cubic RuTa3 (space group Fm-3m, cubic) was studied in HSE06, where its computed band gap E_g equals 0.00 eV.